With r²SCAN+rVV10, we obtain for a Ge atom (bonded to 3 H and Ge; one of 2 alike) of gaseous digermane (Ge2H6) (in the isolated-molecule limit) a bonded Ge–H distance of 1.52 angstrom and a bond distance R(Ge–Ge) of 2.40 angstrom.
With HSE06-D3(BJ)//r²SCAN+rVV10, we obtain for the reaction Zr(NH2)* + 3 F* → Zr vacancy + ZrF3(NH2)(g) at a top Zr atom (originally bonded to 6 F) on ZrF4(100) in the β phase (simulation cell with a 1.54 nm² cross-section parallel to the surface) (remark: not checked against measurements) a desorption energy of the volatile etch product of 3.50 eV.
Calculations on an N atom (in C4H10N; bonded to 2 C, and to Si and Ti of the surface) of reacted Ta(NtBu)(NEt2)3 (split into C12H29N3Ta (on Si and Ti) and C4H10N (on Si and Ti)) on clean C54-TiSi2(001) (0.64 nm⁻² coverage) with r²SCAN ΔSCF on r²SCAN+rVV10 geometries (remark: not checked against measurements; the thin slab distorts; the surface is metastable, as it has a lower form; other products may be lower) yield a core-level N 1s binding-energy shift (relative to N bonded to 2 C and Ta in gaseous Ta(NtBu)(NEt2)3, after adding the adsorbate-free surface's work function) of -0.50 eV, an initial-state part of the N 1s shift (relative to N bonded to 2 C and Ta in gaseous Ta(NtBu)(NEt2)3, after adding the adsorbate-free surface's work function) of 1.45 eV and a final-state (screening) part of the N 1s shift (relative to N bonded to 2 C and Ta in gaseous Ta(NtBu)(NEt2)3, after adding the adsorbate-free surface's work function) of -1.95 eV.
Calculations on the aqueous equilibrium [Ni(OH)(H2O)5]²⁺ ⇌ [Ni(OH)2(H2O)4]⁺ + H⁺ with ωB97M-V/SMD//B3LYP-D4 with 12 explicit outer waters (remark: this method missed its lab check; the method's mean absolute error on like measurements is 1.6 log units; a ligand is largely a radical, so the oxidation state is only formal) yield an acid ionization constant (pK_a) at 25 °C of 4.5 and a standard Gibbs free energy change for the reaction at 25 °C of 25.5 kJ/mol.
With HISS, we obtain for an O vacancy in amorphous InGaZnO4 (cooled at 3 K/ps) (168-atom sample no. 1, Fermi level at the conduction band minimum, against ½O2) (remark: a learned potential made the glass; not checked against measurements; the highest saddle's energy is only estimated) a sum of the lowest formation energy and the long-range migration barrier, charge +2 of 4.89 eV.
With r²SCAN ΔSCF on r²SCAN+rVV10 geometries, we obtain for a Si atom (in SiH; bonded to H, and to 3 Ir of the surface; one of 2 alike) of reacted Si2H6 (split into H2Si2 (on Ir) and 4 × H (on Ir)) on clean Ir(111) (0.98 nm⁻² coverage) (remark: its lab check passed, but had no case like this; other products may be lower) an E_B(Si 2p3/2) (E_F = 0, calibrated to one experimental line) of 99.81 eV.
With rev-vdW-DF2 on r²SCAN+rVV10 geometries, we obtain for one antimony atom on an unsupported 1H-MoS2 monolayer with a pair of sulfur vacancies stacked directly above one another in the two faces (remark: not checked against measurements) a permeation barrier across the sheet, referenced to the landing site of 3.71 eV.
Calculations on gaseous MgF2 (name: magnesium difluoride) with ωB97X-D3(BJ) yield a Hirshfeld charge on Mg of 0.88 e and a Hirshfeld charge on each F atom of -0.44 e.
Calculations on CCHC(C)CH(C)O(ads) → CCHC(C)CHC(ads) + O(ads) on the Ru(10-11) surface with r²SCAN+rVV10//rev-vdW-DF2 (remark: the same calculation in rev-vdW-DF2 missed its lab check) yield a transition-state energy relative to the adsorbed reactant of 0.30 eV.
Calculations on Ga_{Hf} in HfZrO4 (HZO) [Pc, no. 7] (polar orthorhombic phase, Hf and Zr in alternate (001) planes, charge 0, spin 1/2, about C1 symmetry, nucleus: Hf with 7 O at 2.02 to 2.36 Å, 2.36 Å from the atom with the most spin) with PBEsol on HSE06 geometries (remark: a lower, rearranged state exists) yield a site spin magnetisation (Voronoi-cell integration) of -0.008 electrons.
With RPBE//rev-vdW-DF2, we obtain for the reaction H2O* → OH* + H* on Mo/N-terminated β-Mo2N(001) (remark: not checked against measurements) a reaction energy for separately adsorbed reactants and products of -0.47 eV.
With HSE06-D3(BJ)//r²SCAN+rVV10 with a ωB97M-V cluster correction, we obtain for the etch step (*Ge)(*GeH)(*Si)Si(OH) + HF(g) + HF(g) → (*GeH)(*Si)SiF(OH) + *GeH + HF(g) (HF breaking the Si-Ge back bond, with a second HF as the proton's relay) on Si0.5Ge0.5(100), with OH on each dimer's Si and H on its Ge, on alternate sides of the row (at the Si that starts bonded to O at 1.66, Si at 2.36, Ge at 2.39 and Ge at 2.47 Å, whose 2.39 Å bond breaks, 1.22 nm² cell) (remark: not checked against measurements; one random arrangement of the alloy) a co-adsorption energy of the two reactant molecules (negative if bound) of -1.32 eV, an energy of the separated products relative to the separated reactants of -0.63 eV, a ΔE (separated reactants → adsorbed products) of -1.12 eV and a desorption energy of the gas-phase product of 0.49 eV.
With rev-vdW-DF2, we obtain for (3-aminopropyl)triethoxysilane adsorbed on bare RuO2(110) (coverage 0.85 per nm², reacted: split into SiC7H18NO2 (on O and Ru) and C2H5O (on Ru), 1 Si-O bond opened) (remark: the same calculation in r2SCAN+rVV10 missed its lab check; other products may be lower) a reactive adsorption energy from the gas (negative if exothermic) of -3.78 eV.
Calculations on the gas-phase silylation WH2Cp2 + SiH4 → WH2(SiH3)Cp + CpH with ωB97M-V//ωB97X-D3(BJ) yield a singlet-path transmission coefficient κ (Eckart tunneling, highest TS, 100 °C) of 1, a singlet-path transmission coefficient κ (Eckart tunneling, highest TS, 200 °C) of 1, a singlet-path transmission coefficient κ (Eckart tunneling, highest TS, 300 °C) of 1 and a singlet-path transmission coefficient κ (Eckart tunneling, highest TS, 400 °C) of 1.
Calculations on the reaction HfCl4 → HfCl3* + Cl* at a full inhibitor layer of acetic acid (bound by AcOH + OH* → C2H3O2* + H2O; 6.7 per nm²) on a-HfO2 (6.7 OH/nm²) (cell footprint 1.19 nm²) with HSE06-D3(BJ)//r²SCAN+rVV10 (remark: not checked against measurements; from a constrained structure, not a true saddle; one patch of a glass that a learned potential made; other bonds change too) yield an apparent activation energy relative to the separated reactants of 2.60 eV, a surface reaction barrier starting from the adsorbed state of 4.27 eV and a TS energy on the inhibited surface relative to that on the uninhibited surface, each at its best site of 4.97 eV.
With optB88-vdW//r²SCAN+rVV10, we obtain for the reaction RuO4 → RuO3* + O* at a full inhibitor layer of thiophene (bound by thiophene → C4H3S* + ½ H2; 3.9 per nm²), less one molecule per cell, on clean (100) surface of TiN (cell footprint 1.78 nm²) (remark: not checked against measurements; its electronic state is in doubt; other bonds change too) a ΔE_rxn (separated reactants → adsorbed products) of -6.01 eV.
Calculations on a regular O atom near the interface of amorphous Al2O3 on ZnO(11-20) (1.7 Å into the amorphous Al2O3 from interface 1, total charge +1, reaction: O-H → H on another O, sought towards the channel's middle) with HISS (remark: one path at one site in one model; not checked against measurements) yield an E_TS − E_IS of 0.26 eV, a backward barrier of 0.12 eV and an energy change of the reaction (products minus reactants) of 0.14 eV.
Calculations on thermal ALD of CoSi on Co/Si-terminated CoSi(100) from CoCp(CO)2, then SiH2Cl2 (doses: 10 Pa for 2 s then 100 Pa for 10 s, with 5 s purges) with a mean-field microkinetic model on optB88-vdW//rev-vdW-DF2 (worse than guessing on published processes) (remark: this model missed its lab check; growth from the precursor alone may be false; the model has no sink for the precursor's carbon, so any that stays limits growth; some by-products' volatility is assumed; self-limited growth, off the film's composition, with solid C favoured; not yet steady) yield a net growth per cycle (GPC) of Co at 300 °C of 0.17 atoms/nm² and a net growth per cycle (GPC) of Si at 300 °C of 0.34 atoms/nm².
With HSE06 on r²SCAN+rVV10 geometries, we obtain for NaCl-type Al0.75Sc0.25N with beryllium substituting for 6.25% of the cations and charge-balancing vacancies at 2.08% of the nitrogen positions (fully relaxed Al33Sc12Be3N47 supercell, one special quasi-random structure) (remark: this method missed its lab check) a theoretical electronic band gap (counting any defect levels) of 2.4 eV.
Calculations on a free-standing (111) film of 5 cation layers cut from cubic P-43m ZrO2 (with 1 HF taken up on each face per 45 Å² cell) with r²SCAN on r²SCAN+rVV10 geometries (remark: not checked against measurements; the film left that phase as it relaxed, and what it became depends on the search) yield a surface excess energy per unit area relative to the parent crystal and gaseous HF at 0 K, averaged over both sides of 0.315 J m⁻² and a total energy referenced to the bulk monoclinic (P21/c) crystal and isolated HF molecules at T = 0 K of 200.8 meV per cation.
Calculations on the gas-phase reaction Sr(EtCp)2 → Sr(EtCp) + EtCp with a collision-limit estimate on r²SCAN-D4//PBE0-D3(BJ) (remark: not checked against measurements) yield an upper bound on log10(k∞/s⁻¹) at 200 °C of -19.0, an upper bound on log10(k∞/s⁻¹) at 300 °C of -12.1 and an upper bound on log10(k∞/s⁻¹) at 400 °C of -7.3.
Calculations on the reaction N-H* + Ru(tmm)(CO)3 → N-Ru(CO)3(tmm·H)* (Ru(tmm)(CO)3 = tricarbonyl(trimethylenemethane)ruthenium) at a full inhibitor layer of acetic acid (bound by AcOH + NH2* → C2H3O2* + NH3; 4.3 per nm²) on amorphous Si3N4, surface groups: 4.3 NH2/nm² + 4.3 NH/nm² (in-plane cell area 1.16 nm², pressure of the gas 10 Pa) with transition-state theory on optB88-vdW//r²SCAN+rVV10 (remark: not checked against measurements; its edge-sharing tetrahedra may be unusually reactive; one patch of a glass that a learned potential made; other bonds change too; the product can fall back, so it assumes a further step that takes 1 s; the slab has a lower form; with estimated vibrations) yield a log10 of the site-normalised net rate (s⁻¹) at 150 °C, parallel reactions not considered of -23.5, a log10 of the site-normalised net rate (s⁻¹) at 250 °C, parallel reactions not considered of -20.9 and a log10 of the site-normalised net rate (s⁻¹) at 350 °C, parallel reactions not considered of -19.7.
Calculations on the reaction [C5H7O2]* + MoO2Cl2 → Cl* + [C5H7O2]MoO2Cl* at a full inhibitor layer of acetylacetone (enol) (bound by Hacac + OH* → C5H7O2* + H2O; 3.6 per nm²) on a-Al2O3 (7.2 OH/nm²) (cell footprint 1.11 nm²) with optB88-vdW//r²SCAN+rVV10 (remark: not checked against measurements; from a constrained structure, not a true saddle; one patch of a glass that a learned potential made; the slab has a lower form) yield an apparent activation energy relative to the separated reactants of 0.74 eV and a surface reaction barrier starting from the adsorbed state of 1.27 eV.
With r²SCAN with an RPA correction, we obtain for the single Shockley stacking fault (3,1) on (0001) in SiC [P63mc] (4H polytype, Zhdanov numbers counted towards the Si face) a fault energy per unit area of 12.4 mJ/m².
With HSE06 hybrid DFT, we obtain for C_{N} in sinoite (disilicon dinitride oxide) (charge 0, spin 1/2, about C1 symmetry, nucleus: Si with 1 O at 1.62 Å and 3 N at 1.71 to 1.73 Å, 4.42 Å from the atom with the most spin) a site spin magnetisation (Voronoi-cell integration) of 0.002 electrons, a net s-electron spin within the atom's projector augmented-wave sphere of 0.001 electrons and an atomic p spin population ρ_p (PAW sphere) of 0.001 electrons.
Calculations on the dissociation of BH2N(C(CH3)(NCH(CH3)2))(CH(CH3)2)* into iPr-amd* and BH2* on the Cu(111) surface (iPr-amd: N,N'-diisopropylacetamidinate) with harmonic transition-state theory on optB88-vdW//rev-vdW-DF2 (remark: the same calculation in rev-vdW-DF2 missed its lab check on barriers) yield a log10(k_1/s⁻¹), forward step, T = 200 °C of 1.2, a log10(k_1/s⁻¹), forward step, T = 300 °C of 3.3, a log10(k_1/s⁻¹), forward step, T = 400 °C of 4.8, a log10 of the reverse rate coefficient in s⁻¹ per surface site at 300 °C, for unit coverages of the reacting species of 11.0 and a log10 of the reactive sticking probability at 300 °C of -6.9.
With r²SCAN+rVV10 with HSE06 band edges, we obtain for Cl_{N} in hexagonal boron nitride (atoms exchanged with reservoirs of the pure elements) (remark: not converged with the cell's size; not checked against measurements) a formation energy ΔE_f with the Fermi level at the center of the bandgap of 7.15 eV and a most stable charge state with the Fermi level at midgap of 0.00 e.
Calculations on SiH3N(CH3)2 on the (110) surface of tungsten with rev-vdW-DF2 yield a minimum adsorbate–surface N–W distance of 2.30 angstrom, a minimum adsorbate–surface Si–W distance of 2.56 angstrom, a minimum adsorbate–surface H–W distance of 1.83 angstrom, a C-N bond length of the adsorbed species of 1.48 angstrom, a N-Si bond length of the adsorbed species of 1.86 angstrom and a longest Si–H bond in the adsorbed species of 1.73 angstrom.
With rev-vdW-DF2, we obtain for an adlayer of Cp on Al-terminated γ-TiAl(110) (1.83 nm² of surface per periodic cell) (remark: not checked against measurements) an average formation energy per adsorbate with respect to CH4 and H2 gases, 0.5 adsorbates/nm² of 5.29 eV, an average formation energy per adsorbate with respect to CH4 and H2 gases, 1.1 adsorbates/nm² of 5.28 eV, an average formation energy per adsorbate with respect to CH4 and H2 gases, 1.6 adsorbates/nm² of 5.28 eV, an average formation energy per adsorbate with respect to CH4 and H2 gases, 2.2 adsorbates/nm² of 5.27 eV, an average formation energy per adsorbate with respect to CH4 and H2 gases, 2.7 adsorbates/nm² of 5.43 eV and an average formation energy per adsorbate with respect to CH4 and H2 gases, 3.3 adsorbates/nm² of 5.51 eV.
With r²SCAN ΔSCF on r²SCAN+rVV10 geometries, we obtain for a Mo atom (in a molecule with no bond to the surface; bonded to 12 C) of intact adsorbed Mo(C6H6)2 on a-SiO2 (4.1 OH/nm²) (0.69 nm⁻² coverage) (remark: its lab check passed, but had no case like this; one small patch, and a learned potential made the glass; the surface is metastable, as it has a lower form; its calibration, in a metal, may not carry over; less sure for a transition metal in a compound) a Mo 3d5/2 BE (vs. E_vac of the adsorbate-free surface, one-point calibration to experiment) of 232.64 eV.
Calculations on an isolated pair of neutral Mo and Bi atoms (lowest electronic state found) with scalar-relativistic r²SCAN yield a highest occupied molecular orbital (HOMO) energy at r = 0.4 Å of -2.98 eV, a highest occupied molecular orbital (HOMO) energy at r = 0.45 Å of -3.06 eV, a highest occupied molecular orbital (HOMO) energy at r = 0.5 Å of -4.29 eV, a highest occupied molecular orbital (HOMO) energy at r = 0.6 Å of -4.03 eV, a highest occupied molecular orbital (HOMO) energy at r = 0.7 Å of -4.11 eV and a highest occupied molecular orbital (HOMO) energy at r = 0.8 Å of -4.10 eV.
Calculations on the dissociation of adsorbed SiCl2 into adsorbed SiCl and Cl on the Si/Ti-terminated Ti5Si3(0001) surface with harmonic transition-state theory on optB88-vdW//rev-vdW-DF2 (remark: the same calculation in rev-vdW-DF2 missed its lab check on barriers; the program warned about an electronic state; the barrier may be too low, as DFT didn't follow the whole path; the saddle is mainly another motion than the bond's breaking) yield a log10(k_1/s⁻¹), forward step, T = 200 °C of 6.7, a log10(k_1/s⁻¹), forward step, T = 300 °C of 7.8, a log10(k_1/s⁻¹), forward step, T = 400 °C of 8.6, a log10 of the reverse rate coefficient in s⁻¹ per surface site at 300 °C, for unit coverages of the reacting species of 0.3 and a log10 of the reactive sticking probability at 300 °C of 0.0.